DFT results

rev-vdW-DF2 gives AlF$_3$ on Mo(321) (remark: this method missed its lab check on binding energies) a harmonic free energy of adsorption at 10 Pa and 200 °C of -1.41 eV, a harmonic free energy of adsorption at 10 Pa and 300 °C of -1.17 eV and a harmonic free energy of adsorption at 10 Pa and 400 °C of -0.92 eV.

optB88-vdW//rev-vdW-DF2 predicts that Ru(0001) with adsorbed cyclo-CH$_2$CH$_2$CH$_2$CH$_2$CH$_2$CH$_2$ (remark: the same calculation in rev-vdW-DF2 missed its lab check on binding energies) has a harmonic free energy of adsorption at 10 Pa and 200 °C of 0.27 eV, a harmonic free energy of adsorption at 10 Pa and 300 °C of 0.50 eV and a harmonic free energy of adsorption at 10 Pa and 400 °C of 0.72 eV.

RPBE//rev-vdW-DF2 predicts that SiO adsorbed on Si-terminated tetragonal MoSi2(112) (remark: the same calculation in rev-vdW-DF2 missed its lab check on binding energies; the surface itself rearranges) has a harmonic free energy of adsorption at 10 Pa and 200 °C of -0.76 eV, a harmonic free energy of adsorption at 10 Pa and 300 °C of -0.51 eV and a harmonic free energy of adsorption at 10 Pa and 400 °C of -0.27 eV.